| compound | system | theory | remark | result |
|---|---|---|---|---|
| OH-terminated wz-CoO(0001), 5.7 bridge-bonded OH per nm², a model for cobalt's native oxide | reaction O-H* + Ru(tmm)(CO)3 → O-Ru(CO)3(tmm·H)* (Ru(tmm)(CO)3 = tricarbonyl(trimethylenemethane)ruthenium) at a full inhibitor layer of acetic acid (bound by AcOH + OH* → C2H3O2* + H2O; 5.7 per nm²), less one molecule per cell,, 1.40 nm² cell, gas at 10 Pa | transition-state theory on rev-vdW-DF2//r2SCAN+rVV10 | not checked against measurements; a higher saddle may lie on the way; an unconfirmed saddle; other bonds change too; this method nearly closes the oxide's gap; with estimated vibrations | lg(k_rev/s⁻¹), T = 250 °C -4.0 |
| SiH4 adsorbed on bare cubic TaN(100), distorted | coverage 0.65 per nm², intact | vdW-DF2 | distant slab atoms move, so it may depend on the cell's size; the thin slab distorts; the surface is metastable, as it has a lower form; at best metastable, as a reacted form is lower in r2SCAN+rVV10 | shortest H-Ta bond length between adsorbate and surface 1.94 Å |